First-principles data

* tetragonal ordered W0.5Mo0.5O3 (P4cc, tetragonal): RPBE (remark: doubtful) ε∞ (isotropic average) 8.290, isotropically averaged refractive index n(λ → ∞) 2.879
* CdZn3S2Se2 (P3m1): PBE (remark: doubtful) ε∞ (isotropic average) 6.838
* tetragonal ordered Sc0.5In0.5N (P4/mmm, tetragonal): PBEsol (remark: doubtful) ε∞ (isotropic average) 10.83, isotropically averaged refractive index n(λ → ∞) 3.291
* tetragonal Ba2ZrPbO6 (I4/m, tetragonal): PBEsol ε∞ (isotropic average) 5.288, isotropically averaged refractive index n(λ → ∞) 2.300, birefringence Δn (ne − no) 0.025
* rock-salt BaTe: PBE ε∞ (isotropic average) 5.981, isotropically averaged refractive index n(λ → ∞) 2.446, birefringence Δn (ne − no) 0.000; vs lab value: electronic permittivity 5.66 (rock-salt), refractive index 2.379 (at 656 nm)
* zinc-blende AlP (F-43m): PBEsol ε∞ (isotropic average) 8.320, isotropically averaged refractive index n(λ → ∞) 2.885, birefringence Δn (ne − no) 0.000; vs lab value: electronic permittivity 7.6 (cubic), refractive index 3 (zincblende, 300 K)
* TiSnS4 (I-4), +3% uniaxial strain along [001], other dimensions held: LDA (remark: doubtful) ε∞ (isotropic average) 8.011
* tetragonal BaSrZrSnO6 (P4/nmm, tetragonal): PBEsol ε∞ (isotropic average) 4.513, isotropically averaged refractive index n(λ → ∞) 2.124, birefringence Δn (ne − no) -0.001
* tetragonal ordered Ga0.4Al0.6As (I-4m2, tetragonal), (001) biaxial strain, ε = +0.8%: PBE (remark: doubtful) ε∞ (isotropic average) 11.63, isotropically averaged refractive index n(λ → ∞) 3.410
* trigonal HfSiC2 (P3m1, trigonal): PBE (remark: doubtful) ε∞ (isotropic average) 13.22, isotropically averaged refractive index n(λ → ∞) 3.636
* tetragonal LiInO2 (P4/nmm, tetragonal), +1.5% biaxial (001) strain at constant perpendicular cell length: PBE+D3(BJ) (remark: doubtful) ε∞ (isotropic average) 4.643
* orthorhombic Cu3PS4 (Pmn21, orthorhombic): PBEsol (remark: doubtful) ε∞ (isotropic average) 10.24, isotropically averaged refractive index n(λ → ∞) 3.200
* cubic BAs (F-43m): PBE ε∞ (isotropic average) 9.861, isotropically averaged refractive index n(λ → ∞) 3.140, birefringence Δn (ne − no) 0.000; vs lab value: refractive index 3.29 (zincblende, 298 K)
* tetragonal ordered Mg0.5Hg0.5S (P-4m2, tetragonal), -3.6% biaxial (001) strain at constant perpendicular cell length: PBEsol (remark: doubtful) ε∞ (isotropic average) 6.298, isotropically averaged refractive index n(λ → ∞) 2.510
* Li2PNO2 (Cmc21): PBE ε∞ (isotropic average) 2.988, isotropically averaged refractive index n(λ → ∞) 1.728
* orthorhombic Ga3P2As (Imm2, orthorhombic): PBEsol (remark: doubtful) ε∞ (isotropic average) 11.50, isotropically averaged refractive index n(λ → ∞) 3.392
* cubic perovskite BaZrO3: PBEsol ε∞ (isotropic average) 4.938; vs lab value: electronic permittivity 4
* Rb2AgInCl6 double perovskite (Fm-3m, cubic): PBEsol (remark: doubtful) ε∞ (isotropic average) 3.848, isotropically averaged refractive index n(λ → ∞) 1.962
* Mg2HfTiO6 (P4/mmm): PBEsol (remark: doubtful) ε∞ (isotropic average) 5.579, isotropically averaged refractive index n(λ → ∞) 2.362
* AlN (Fm-3m), +1.2% shear strain between [001] and [110]: PBE+D3(BJ) ε∞ (isotropic average) 5.145; vs lab value: unstrained AlN (P63mc): electronic permittivity 4.6
* orthorhombic GeHfO4 (Cmmm, orthorhombic), using the GeTiO4 cell parameters: PBE ε∞ (isotropic average) 4.467
* GaAlP2 (P-4m2): PBEsol ε∞ (isotropic average) 9.628
* rutile HfO2: PBE ε∞ (isotropic average) 4.700; vs lab value: HfO2 (phase not stated): electronic permittivity 4 (from refractive index squared)
* trigonal TiSiC2 (P3m1, trigonal), ε_[0001] = -3%, uniaxial: r²SCAN ε∞ (isotropic average) 11.19, isotropically averaged refractive index n(λ → ∞) 3.345